Computed values

Calculations on Si₂H₆* dissociation to SiH₃SiH₂* + H* over Si-terminated TiSi(210) (lattice constants b < c < a) with r²SCAN+rVV10//rev-vdW-DF2 (remark: the same calculation in rev-vdW-DF2 missed its lab check; an adsorbate has partly split; the barrier may be far too high, as the path may not begin at the reactant's lowest pose; no saddle, as the path falls straight to the products) yield an energy of the proposed path's top above the adsorbed reactant of 0.34 eV.
Calculations on the band of the antisymmetric Si-O stretch of O bonded to two Si (one mode per cell) at the reacting site before the step O-H* + O-SiMe2(NMe2)* → (O)2SiMe2* + HNMe2 (earlier: SiMe2(NMe2)2 binds at O-H and loses NMe2 as HNMe2) on a-SiO₂ terminated by OH at an areal density of 4.1 nm⁻² (1.5 nm² cell) with DFT-PBEsol (remark: not checked against measurements; one small patch, and a learned potential made the glass; rough, from few k-points) yield an infrared intensity (per cell, summed over both in-plane directions) of 260 km/mol.
Calculations on an interstitial metal atom, Ag, in a-SiN:H with hydrogen concentration of 20 at.% (charge +1, mean over cells) with DFT (r2SCAN) (remark: the glass is a bond-switching model) yield a Bader charge of Ag (at the transition state of migration) of 0.57 e, a net spin moment (at the transition state of migration) of 0.0 μB, a distance from Ag to its nearest atom (at the transition state of migration) of 1.83 Å and a strain energy of the glass (at the transition state of migration) of 0.83 eV.
Calculations on HfCp2Cl2 adsorbed on bare Ru(0001) (coverage 0.99 per nm², intact) with r²SCAN+rVV10 (remark: partly dissociated, with a bond stretched by over 18%) yield a deformation energy of the surface of 0.26 eV, a deformation energy of the adsorbate of 6.26 eV, an interaction energy of the deformed adsorbate and surface of -10.04 eV and a nonlocal dispersion term of the adsorption energy of -1.41 eV.
With DFT (r2SCAN), we obtain for a beryllium-for-boron substitution neighboring an aluminum-for-boron substitution in h-BN (space group P6₃/mmc) (at the measured lattice, charge -1, atom: N with 2 B at 1.44 to 1.67 Å, 1 Be at 1.62 Å and 1 Al at 1.77 Å, part of the defect) a Bader charge of N (ground state) of -2.30 e and a change in the Bader charge of N (from the perfect crystal) of -0.08 e.
Calculations on a shorted FeCAP made of (001)-oriented Pca21 ZrO₂ and Mo(110) electrodes (8 cation planes thick, bcc Mo strained to fit the film, abrupt single-domain model, polarization counted from cubic fluorite, with 1/2 F added for each outermost cation at its top interface, polarized away from the top interface) with PBEsol with a finer k-mesh on r²SCAN+rVV10 geometries (remark: not checked against measurements; includes any change in the interface's reconstruction) yield an energy change from the stoichiometric interface (relative to F2 at 0 K, uncorrected) of -3.75 eV per F added.
Calculations on a freestanding (0001) thin film (t = 0.79 nm) of Co (space group P6₃/mmc) (4 atomic layers, with 9.6 H atoms/nm² adsorbed in an ordered layer on the top face) with DFT-PBEsol yield a largest atomic magnetic moment of 1.71 μB, a lowest atomic magnetic moment (negative if opposed to the largest) of -0.02 μB and a net sum of the atomic magnetic moments (per 9-atom cell) of 12.86 μB.
Calculations on a Ga atom (bonded to 4 O; 2.31 Å from the defect) at an O vacancy (charge +2; the missing O was bonded to 3 Ga; nearest metals Ga at 1.9 Å, Ga at 2.2 Å, Ga at 2.3 Å, Ga at 3.0 Å and Ga at 3.5 Å) in amorphous Ga-Zn oxide (Ga:Zn = 5:1) with DFT (r2SCAN) (remark: not checked against measurements; a learned potential made the glass; without the cell's charged background, about 0.2 eV higher per unit of positive charge; with the core hole its sign may differ) yield an initial-state Ga 1s binding-energy shift (relative to its element's mean in the defect-free film) of 0.15 eV and an initial-state Ga 1s binding-energy shift (relative to the same atom without the defect) of 0.52 eV.
With DFT (LDA), we obtain for Al₀.₆₇Sc₀.₃₃N (wurtzite), Y content 16.7% of cation sites ((0001) film at +2% biaxial strain, one quasi-random Al24Sc16Y8N48 cell, uniform polarization reversal through the layered hexagonal structure) (remark: not checked against measurements) a switching barrier of 55.3 meV per formula unit and an energy of the reversed state relative to the start, with the dopants left in place of 1.5 meV per formula unit.
With hybrid DFT (HSE06), we obtain for a zirconium-for-lanthanum substitution in A-La₂O₃ (charge 0, spin 1/2, about Cs symmetry, nucleus: La with 7 O at 2.37 to 2.95 Å, 3.57 Å from the atom with the most spin, mean of 2 alike) (remark: hardly checked against measurements for such a metal; this charge is never the stable one; the isotropic part lacks core polarization) a principal ¹³⁹La hyperfine value (smallest in size) of -0.21 MHz, a principal ¹³⁹La hyperfine value (middle in size) of -13.0 MHz and a principal ¹³⁹La hyperfine value (largest in size) of -15.2 MHz.
With RPBE//rev-vdW-DF2, we obtain for the reaction SiHCl3* → SiCl3* + H* on Ru/Si-terminated CsCl-type RuSi(110) precovered with 16.5 Ru per nm² (0.97 nm² cell) (remark: the program warned about an electronic state; the saddle is mainly another motion than the bond's breaking; the top lies below the separated reactants or products) an energy of the transition state relative to the gas-phase reactant of 0.31 eV.
With RPBE at r²SCAN's lattice, we obtain for an yttrium-for-hafnium substitution neighboring a nitrogen-for-oxygen substitution in ferroelectric orthorhombic HfO₂ (charge 0, at a 3-fold site of O, C1 symmetry) a bond length N-O (at the defect) of 1.559 Å.
With RPBE ΔSCF on r²SCAN+rVV10 geometries, we obtain for a C atom (bonded to H and 2 C; one of 2 alike) of intact adsorbed CoCp(CO)2 on bare Al(111) (coverage 0.91 per nm²) (remark: not checked against measurements; partly dissociated, with a bond stretched by over 18%) a core-level C 1s binding-energy shift (relative to C bonded to H, 2 C and Co in gaseous CoCp(CO)2, after adding the adsorbate-free surface's work function) of -3.04 eV.
With r²SCAN+rVV10//rev-vdW-DF2, we obtain for solid In(C4H10NO)(tBu)2 (C4H10NO has SMILES CNCCC[O-]) (molecular crystal, space group Pbcn, 8 formula units per primitive cell, hypothetical packing copied from the Ga analogue) (remark: the same calculation in rev-vdW-DF2 missed its lab check on differences between like compounds) a static sublimation energy (no vibrations) of 127.8 kJ/mol and a sublimation enthalpy at 298 K (estimated as the static energy minus 2RT) of 122.8 kJ/mol.
With PBE0-D3(BJ)//ωB97X-D3(BJ), we obtain for the abstraction reaction SiH₃N(CH₃)₂ + Br → SiH₂N(CH₃)₂ + HBr in the gas phase a reaction enthalpy at 298 K of -5.4 kJ/mol.
With r²SCAN+rVV10, we obtain for the band of the bend of NH bonded to Al and Hf (mixed with the antisymmetric Al-N stretch of NH bonded to three Al; the lower in wavenumber of 2 such; one mode per cell) at the reacting site before the step N-H* + N-Hf(NH2)3* → (N)2Hf(NH2)2* + NH3 (earlier: HfCl4 binds at N-H and loses Cl as HCl, then NH3 replaces the grafted group's Cl with NH2, releasing HCl (three times)) on AlN(101̄0) fully covered with Al–NH₂ and N–H groups (one adsorbate per top-layer Al or N) (0.9 nm² cell) (remark: less sure, as it couples to atoms that were held) a harmonic wavenumber of 662 cm-1.